Calculated properties

1. Cl on O's site in amorphous InGaZnO4 (cooled at 270 K/ps), at an O site originally bonded to Ga at 1.82 Å, Ga at 1.84 Å, In at 2.31 Å, Fermi level at the conduction band minimum, against ½Cl2 and ½O2: DD-PBE0 (remark: a learned potential made the glass; not checked against measurements; one site in one model; may include the glass's own relaxation) defect formation energy, q = +1 2.99 eV
2. gaseous Rh(hfac)(cod)⁺, cation of: (1,5-cyclooctadiene)(hexafluoroacetylacetonato)rhodium: ωB97M-V//ωB97X-D3(BJ) 2S+1 (ground state) 2
3. Si-N bond-breaking reaction in wet etching of silicon nitride (modeled as a Si(NHSiH3)2(OH)-NHSiH3 cluster) by aqueous OH⁻ with N(CH3)4⁺, extra explicit H2O: 3, etchant: 1 mol/L, preassociated, mechanism: associative: PBE0-D3(BJ)/SMD//B3LYP-D4 (remark: this method missed its lab check) ΔG of the reactant complex vs. separated reactants (25 °C) -17.3 kJ mol⁻¹, relative Gibbs energy of TS1 (Si-O formation, 25 °C, separated reactants taken as zero) 45.9 kJ mol⁻¹, free-energy difference at 25 °C (first intermediate, an adduct, minus separated reactants) 20.1 kJ mol⁻¹, free energy of the hydrogen-transfer transition state TS2 with respect to the isolated reactants at 25 °C 45.3 kJ mol⁻¹, G_rel of intermediate 2 (adduct, 25 °C, reference: reactants at infinite separation) 43.9 kJ mol⁻¹, product-complex free energy at 25 °C, referenced to the free reactants -38.9 kJ mol⁻¹
4. gas-phase ion-pair formation e⁻ + AlMe3(SMe2) → AlMe2(SMe2)⁺ + CH3⁻ + e⁻: ωB97M-V//ωB97X-D3(BJ) (remark: not checked against measurements) thermodynamic energy threshold E_thr at 0 K 8.44 eV
5. RuTi (Pm-3m), W diffusion via vacancies, replacing ruthenium, with a ruthenium-site vacancy as its partner: RPBE on r2SCAN geometries (remark: the same calculation in r2SCAN missed its lab check; an upper bound) diffusion activation energy at constant vacancy concentration 4.01 eV
6. SnO2 (P42/mnm) with Ti on 4.17% of the Sn sites (1.1×10²¹ cm⁻³), periodic array of neutral dopants, at the undoped r2SCAN lattice, no spin-orbit coupling: TASK on r2SCAN geometries (remark: the same calculation in HSE06 missed its lab check) computed energy gap change due to doping, between the band edges of host character 0.107 eV
7. bare Co(0001), ordered monolayer of the thiol C4H10S (R-SH → RS* + ½ H2, R = butyl), 4.76 molecules per nm², 1 per cell: BEEF-vdW on rev-vdW-DF2 geometries (remark: this kind of calculation missed its lab check; such changes were mostly too negative) ΔWF upon coating -1.71 eV
8. Si(100)-(2×1), with one H on each dimer atom, etch step (*Si)2(*SiH)Si(CH3) + HCl(g) → (*Si)2SiCl(CH3) + *SiH2 (HCl breaking the Si-Si dimer bond), 1.18 nm² cell: r2SCAN+rVV10 length of the newly formed Si–Cl bond in the product 2.09 Å, length of the newly formed Si–H bond in the product 1.48 Å
9. SnMe(NMe2)3 adsorbed on hydroxylated α-Al2O3(0001), with 15.3 bridging OH per nm², 0.73 intact molecules per nm²: HSE06-D3//r2SCAN+rVV10 (remark: not checked against measurements) ΔE_ads (negative means binding) -1.25 eV
10. an O vacancy holding one H in amorphous In-Zn oxide (In:Zn = 1:2), charge +1, with H bonded to Zn at 1.64 Å, In at 1.89 Å, In at 2.45 Å, and 2.66 Å from the nearest O: r²SCAN (remark: a learned potential made the glass; this method's wavenumbers just missed their lab check) highest harmonic vibrational frequency of H 1558 1/cm, Bader charge of H -0.44 e
11. the gas-phase reaction BMe2Cl → BMe2 + Cl: PBE0-D3(BJ) (remark: not checked against measurements) DH_298 (bond dissociation enthalpy) 513.8 kJ mol⁻¹, reaction entropy ΔSr (298 K, 1 bar) 142 J/(mol K)
12. hydroxylated α-cristobalite SiO2(101) (single silanols, 4.9 OH/nm²), surface O atom (bonded to H and Si, and to Al of the adsorbate; donating an H bond to O; level with the adsorbate-free surface's top heavy atom) beside intact adsorbed AlEt3, surface coverage 0.61 nm⁻²: r2SCAN ΔSCF on r2SCAN+rVV10 geometries (remark: its lab check passed, but had no case like this) O 1s binding energy (referenced to the vacuum level of the adsorbate-free surface, calibrated to one measured line) 539.27 eV, O 1s binding energy shift relative to the substrate peak 1.30 eV, O 1s XPS shift due to initial-state effects, measured from the substrate's own peak 1.10 eV, screening component of the substrate-referenced oxygen 1s binding-energy shift 0.20 eV
13. decomposition of surface-bound Mo(C2H5)Cl4 to surface-bound Mo(C2H4)Cl4 and hydrogen adatom on Mo(110): harmonic transition-state theory on RPBE//rev-vdW-DF2 (remark: only an estimate, as no saddle converged; a reactant or product has no intact minimum) log₁₀(k_−1/s⁻¹), reverse step, per site with θ = 1 for each reacting adsorbate, T = 300 °C 3.1
14. contact between (111)-oriented fcc Cu and (010)-oriented MnP-type PtSi, stacking from bottom to top, 24:4 coincidence cell, strain ≤ 1.2%, close-packed rows rotated by 8° from one crystal to the next: LAK + Landauer transport (remark: the same calculation in r2SCAN missed its lab check on sharp joins of pure metals; an idealized interface) area-specific resistance 1.23 fΩ m², mean electron reflectivity seen from the lower Cu 68.7 %, mean electron reflection probability, upper PtSi side 17.0 %, Landauer conductance per unit cross-sectional area 0.3486 ×10¹⁵ S/m²
15. the reaction CF3* → CF2* + F* on Rh(211): rev-vdW-DF2 (remark: this method missed its lab check) Ea from the adsorbed reactant 0.21 eV
16. the reactant complex of the gas-phase oxidative addition RhCl(PF3) + SiH2Cl2 → Rh(SiH2Cl)Cl2(PF3), triplet: r2SCAN-D4//ωB97X-D3(BJ) (remark: not checked against measurements) H − H(separated reactants) at 298 K -93.8 kJ mol⁻¹
17. atomistic model 2 of the all-amorphous SiO2-on-InGaZnO4 stack, In atom (bonded to 1 N at 2.12 Å and 5 O at 2.13 to 2.31 Å; bonded to the added N; 1.8 Å into the amorphous InGaZnO4 from the interface) at N on O's site with added H (charge 0; 0.6 Å into the amorphous InGaZnO4 from the interface) in a stack: HSE06 ΔSCF (remark: atoms' shifts narrowly missed their lab check; one small model of the interface) In 3d chemical shift relative to the same atom in the absence of the defect -0.11 eV
18. clean NiSi(010) (Pnma setting, b the shortest axis), C atom (bonded to H, C and S, and to Si of the surface) of intact adsorbed thiophene, surface coverage 0.89 nm⁻²: r2SCAN+rVV10 (remark: the thin slab distorts; the surface is metastable, as it has a lower form) length of the C–H bond 1.09 Å, d(C–C) 1.56 Å, length of the C–S bond 1.86 Å, bond length between adsorbate C and surface Si 1.95 Å, Δz above the uppermost heavy atom of the adsorbate-free surface 1.7 Å
19. monoclinic hafnia (P2_1/c), Fe at an interstitial site, charge +3, spin 3/2, about Ci symmetry, nucleus: O with 4 Hf at 2.16 to 2.28 Å, 2.58 Å from the atom with the most spin, mean of 2 alike: PBEsol on HSE06 geometries isotropic ¹⁷O hyperfine constant A_iso -5.41 MHz, ¹⁷O anisotropic hfi parameter (A∥ − a)/2 -2.62 MHz, quadrupolar coupling constant χ of oxygen-17 1.35 MHz, local spin population from Voronoi analysis 0.041 electrons
20. aqueous-phase reaction of H3PO4, aided by H3O⁺, with the silicon nitride model compound Si(OH)3-N(SiH3)2 to break the Si–N bond, extra explicit H2O: 3, etchant: 1 mol/L, preassociated, mechanism: associative: ωB97M-V/C-PCM//B3LYP-D4 (remark: this method missed its lab check; the change with temperature is unreliable; ωB97M-V's Si-N barriers are far below those from measured etch rates) common logarithm of the transition-state theory (TST) rate per bond per second with 1 molar pre-associated etchant at 80 °C 5.1, common logarithm of the transition-state theory (TST) rate per bond per second with 1 molar pre-associated etchant at 160 °C 4.6
21. beta-Si3N4 (P63/m), B on Si's site next to a vacancy of N, in its lowest form at each charge: r²SCAN (remark: not checked against measurements) (+2/0) level relative to the valence band maximum 0.52 eV, d(ET − EV)/dp, +2/0 level -25 meV/GPa, d[EC − ε(+2/0)]/dP 39 meV/GPa
22. clean (100) facet of the cubic polymorph of TaN (distorted structure), surface Ta atom (bonded to 5 N, and to F of the adsorbate; 0.5 Å below the adsorbate-free surface's top heavy atom; one of 2 alike) beside reacted NF3 (split into N (on Ta) and 3 × F (on Ta)), surface coverage 0.65 nm⁻²: r2SCAN ΔSCF on r2SCAN+rVV10 geometries (remark: its lab check passed, but had no case like this; the thin slab distorts; the surface is metastable, as it has a lower form; the slab is probably too thin, so it may be 0.4 eV off; other products may be lower) Ta 4f7/2 binding energy shift relative to the substrate peak 0.32 eV, Ta 4f7/2 XPS shift due to initial-state effects, measured from the substrate's own peak 0.20 eV, screening component of the substrate-referenced tantalum 4f7/2 binding-energy shift 0.12 eV
23. O vacancy in TiN(001)/m-HfO2(010)/TiN(001), in monoclinic HfO2, 9.9 Å from the outermost electrode layer at interface 2, site with 3 Hf nearest neighbours, areal density 9.4×10¹³ cm⁻²: HSE06 (remark: one site in one model; not checked against measurements) formation energy with the electron reservoir at the electrode Fermi level and O2 molecules as the atomic reservoir 6.52 eV, scavenging reaction energy, this site's O to an inner N site of the electrode with the N pushed interface-ward or into the interface, negative if favorable 6.88 eV, energy to transfer this site's O onto an already vacant N site of the electrode (negative if energetically favourable) 2.51 eV, energy to move O from this site to the nearer interface (negative if favorable) 0.72 eV
24. dissociative electron attachment to gas-phase Mn(CO)5 producing Mn(CO)4⁻ and CO: r2SCAN-D4//ωB97X-D3(BJ) (remark: not checked against measurements) thermodynamic energy threshold E_thr at 0 K -0.46 eV